GGA-PBEsol run on bare Ru(0001) surface, band of the symmetric B-Cl stretch of Cl bonded to B and Ru (mixed with the motion of the slab's own bonds; skeletal bend at Ru bonded to B, Cl and 9 Ru; one mode per cell) at the reacting site after the step BCl3 → BCl2* + Cl*, cell area 1.0 nm² (remark: such values missed their lab check in r2SCAN+rVV10; the product may have lower forms) finished: harm. freq. = 309 cm-1
HSE06 at r2SCAN's lattice run on silicon, Sn_Si–N_i complex, charge -1, Cs symmetry, local vibrational mode: the 3rd highest of 3, mostly of atoms other than the defect's N finished: ω_harm (64-site cell, 1 k-point) = 559 cm-1
GGA-PBEsol run on H-terminated Ge(110) (apart from the reaction site), band of the bend of GeH bonded to three Ge (2 modes per cell) at the reacting site before the step SiH4(g) → SiH3* + H* (at two bonded surface atoms (bare Ge and bare Ge)), cell area 1.4 nm² finished: harmonic freq. (intensity-weighted avg.) = 545 cm-1
r2SCAN+rVV10 run on α-cristobalite SiO2(101) with a single-silanol density of 4.9 nm⁻², loss peak (mostly the bend of OH bonded to Hf and Si) in the infrared difference spectrum (after less before, reacting groups only, field normal to the surface, 20 cm-1 line width) of the step O-HfCl3* + N2H4 → O-HfCl2(NHNH2)* + HCl (earlier: HfCl4 binds at O-H and loses Cl as HCl), cell area 1.6 nm² (remark: such values missed their lab check in r2SCAN+rVV10; the product may have lower forms) finished: harm. freq. = 1136 cm-1
r2SCAN+rVV10 run on β-Si3N4(0001) surface terminated with 6.0 NH2 and 6.0 NH per nm², band of the rock of CH3 bonded to N (the 3rd highest in wavenumber of 3 such; 4 modes per cell) at the reacting site after the step N-H* + SiMe2(NMe2)2 → N-SiMe(NMe2)2* + CH4, cell area 1.5 nm² (remark: such values missed their lab check in r2SCAN+rVV10; the product may have lower forms) finished: harmonic freq. (intensity-weighted avg.) = 1092 cm-1, harmonic wavenumber after deuteration (H → D) = 840 cm-1
ωB97X-D3(BJ) run on gaseous HfH2Cl, name: chlorodihydridohafnium finished: harmonic frequency 1 of 6 (lowest to highest) = 96 cm-1, harmonic frequency 2 of 6 (lowest to highest) = 327 cm-1, harmonic frequency 3 of 6 (lowest to highest) = 372 cm-1, harmonic frequency 4 of 6 (lowest to highest) = 635 cm-1, harmonic frequency 5 of 6 (lowest to highest) = 1536 cm-1, harmonic frequency 6 of 6 (lowest to highest) = 1555 cm-1
HSE06 at r2SCAN's lattice run on 4H-SiC [P63mc], Al on Si's site next to interstitial C, 4H polytype, charge -1, Cs symmetry, local vibrational mode: the highest of 2, mainly a stretch of C-C finished: harm. freq. = 1606 cm-1
GGA-PBEsol run on hydroxylated (-111) face of monoclinic-phase HfO2 with singly coordinated OH at 2.3 nm⁻² and bridging OH at 2.3 nm⁻², band of the torsion of OH bonded to Hf (mixed with the Hf-O stretch of OH bonded to Hf; one mode per cell) at the reacting site before the step OH* + EtSH → SEt* + H2O, cell area 1.3 nm² (remark: such values missed their lab check in r2SCAN+rVV10) finished: harm. freq. = 537 cm-1
r2SCAN+rVV10 run on OH-terminated α-Al2O3(0001) with 15.3 bridging OH nm⁻², band of the O-H stretch of weakly hydrogen-bonded OH bonded to two Al (3 modes per cell) at the reacting site after the step O-H* + MoCl5 → O-MoCl4* + HCl, cell area 1.4 nm² (remark: such values missed their lab check in r2SCAN+rVV10; the product may have lower forms) finished: harmonic freq. (intensity-weighted avg.) = 3729 cm-1, harmonic wavenumber after deuteration (H → D) = 2716 cm-1
HSE06 at r2SCAN's lattice run on gallium arsenide, As_Ga–Be_Ga complex, charge -1, Cs symmetry, local vibrational mode: the highest of 3 finished: ω_harm (64-site cell, 1 k-point) = 470 cm-1
PBEsol at r2SCAN's lattice run on gallium nitride, Mg_Ga–Sc_Ga complex, charge -1, Cs symmetry, local vibrational mode: the highest of 3, in a phonon gap (remark: its lab check passed, but had no case like this) finished: harm. freq. = 369 cm-1
GGA-PBEsol run on 2H-molybdenum disulfide, point defect H_i, 2H polytype, at the measured lattice, charge +1, C3v symmetry, local vibrational mode: the highest of 2, mainly a stretch of S-H finished: harm. freq. = 2259 cm-1
r2SCAN+rVV10 run on bare Cu(111) surface, band of the up-and-down vibration of H bonded to three Cu (one mode per cell) at the reacting site after the step EtSH → SEt* + H* (EtSH dissociates at a bond to H), cell area 0.9 nm² (remark: such values missed their lab check in r2SCAN+rVV10; the product may have lower forms) finished: harm. freq. = 1104 cm-1, harmonic wavenumber after deuteration (H → D) = 781 cm-1
ωB97X-D3(BJ) run on gaseous CrCl2⁻, sextet, anion of: chromium dichloride finished: harmonic frequency 1 of 4 (lowest to highest) = 76 cm-1, harmonic frequency 2 of 4 (lowest to highest) = 80 cm-1, harmonic frequency 3 of 4 (lowest to highest) = 257 cm-1, harmonic frequency 4 of 4 (lowest to highest) = 367 cm-1
ωB97X-D3(BJ) run on gaseous PCl2⁺, singlet, cation of: phosphorus dichloride finished: harmonic frequency 1 of 3 (lowest to highest) = 250 cm-1, harmonic frequency 2 of 3 (lowest to highest) = 644 cm-1, harmonic frequency 3 of 3 (lowest to highest) = 671 cm-1
ωB97X-D3(BJ) run on gaseous NiOI⁻, triplet, anion of: iodooxonickel finished: harmonic frequency 1 of 4 (lowest to highest) = 111 cm-1, harmonic frequency 2 of 4 (lowest to highest) = 114 cm-1, harmonic frequency 3 of 4 (lowest to highest) = 212 cm-1, harmonic frequency 4 of 4 (lowest to highest) = 884 cm-1
r²SCAN run on HZO [Pc, monoclinic], Sc_Hf–H_i complex, polar orthorhombic phase, Hf and Zr in alternate (001) planes, charge 0, C1 symmetry, local vibrational mode: the 2nd highest of 3, a bend or wag of H across its bond to O finished: harm. freq. = 891 cm-1, harmonic frequency ω with an O atom 0.97 Å away from the defect's H labeled as ¹⁸O instead of ¹⁶O = 889 cm-1
ωB97X-D3(BJ) run on gaseous GaBr3⁺, doublet, cation of: gallium tribromide finished: harmonic frequency 1 of 6 (lowest to highest) = 66 cm-1, harmonic frequency 2 of 6 (lowest to highest) = 90 cm-1, harmonic frequency 3 of 6 (lowest to highest) = 124 cm-1, harmonic frequency 4 of 6 (lowest to highest) = 228 cm-1, harmonic frequency 5 of 6 (lowest to highest) = 244 cm-1, harmonic frequency 6 of 6 (lowest to highest) = 437 cm-1